Computed values

At the ωB97X-D3(BJ) level, the reactant complex of the gas-phase reaction Ru(C2H5)Cp(CO)2 + Si(OH)3(Si(OH)3) → Ru(Si(OH)3)Cp(CO)2 + Si(OH)3(CH2CH3) (singlet; second reactant: a molecular model of an oxygen vacancy, which is an Si-Si bond; surface modeled: silica) shows a silicon–carbon distance for the bond that the reaction forms of 3.66 angstrom and a Mayer bond order for the silicon–carbon bond established in the course of the reaction of 0.04. At the B3LYP-D4/C-PCM level, the first transition state of NH2O⁻-driven Si-C bond cleavage in water for Si(OSiH3)2(OH)-CH3, a cluster representing low-k organosilicate glass (OSG) (3 further explicit waters, etchant at 1 mol/L, associative path; at this point: 2 Si-O bonds form and H transfer) shows a r(Si–C_leaving) of 1.891 angstrom and an imaginary frequency (absolute value) of 171 cm^-1. At the B3LYP-D4/C-PCM level, the first transition state in the aqueous cleavage of the Si-C bond of Si(OH)3-C6H5 (a cluster model of a low-k film, as made or after a plasma) by HF2⁻ (3 further explicit waters, etchant at 1 mol/L, associative path; at this point: Si-F forms) shows a r(Si–C_leaving) of 1.855 angstrom, an imaginary frequency (absolute value) of 168 cm^-1, a Si-F distance (forming bond) of 2.272 angstrom and an angle of the bond being formed to the leaving-group bond of 84 °.